With PBEsol on HSE06 geometries, we obtain for a vacancy of Si in diamond cubic Si (Fd-3m) (charge +1, spin 1/2, about D2d symmetry, nucleus: Si with 4 Si at 2.35 to 2.41 Å, 3.95 Å from the atom with the most spin, mean of 4 alike) (remark: the ground state is unsure; may not be the lowest state of this charge; not fully relaxed; not the lowest state that a search found) a local spin population from Voronoi analysis of 0.006 electrons.